Calculated properties

Crystal, System, Theory, Remark, (0/-1) defect level below the bottom of the conduction band [eV], (0/-1) defect level above the top of the valence band [eV]
substitutional N at the O site in low-density amorphous InGaZnO₄ (ρ = 4.75 g/cm³), "at an O site originally bonded to Ga at 1.86 Å, Ga at 1.89 Å, In at 2.23 Å", HSE06, "a learned potential made the glass; not checked against measurements, and a related check on crystals missed; a single hole may be bound too weakly; one site in one model", 1.26, 1.45